Simulation summary

Compound  Space group  Case  Functional  Remark  Result  expt.
TiWAl  #187  at p = 7.5 GPa  r²SCAN  -  density of states at the Fermi level 0.391 states/eV per atom; mean Fermi velocity 5.535 10⁵ m/s  -
GeSi11  #8  -  PET-MAD-S 1.6 (machine-learned potential)  -  bulk modulus 86 GPa  -
akimotoite (MgSiO3)  #148  under biaxial strain of -2% in the (0001) plane  HSE06  -  theoretical smallest direct gap 8.088 eV  unstrained MgSiO3 (enstatite, Pbca): band gap = 8.8 eV (300 K, normal-incidence specular reflectance)
Au7Cu  #12  -  PBE+D3  doubtful: the k-mesh, or the interpolation on it, may be too coarse  density of states within about 0.2 eV of the Fermi level 0.260 states/eV per atom  -